We ran PBEsol ΔSCF on r2SCAN+rVV10 geometries on a Sn atom (in C6H18N3Sn; bonded to 3 N, and to O of the surface) of the adsorbed product of the step O-H* + Sn(NMe2)4 → O-Sn(NMe2)3* + HNMe2 on α-cristobalite SiO2(101) surface with 4.9 single silanol groups per nm² (adsorption density 0.61 nm⁻²) (remark: not checked against measurements; the product may have lower forms) and found that its core-level Sn 3d5/2 binding-energy shift (relative to Sn bonded to 4 N in gaseous Sn(NMe2)4) is 1.29 eV. We ran RPBE on r2SCAN+rVV10 geometries on one Zn atom on a free-standing octahedral (1T) HfS2 monolayer missing one S atom from its upper face (remark: not checked against measurements) and found that its permeation barrier through the sheet from the upper side, relative to the adsorption site where the atom lands is 2.27 eV and its penetration barrier from below, relative to the landing site is 1.71 eV.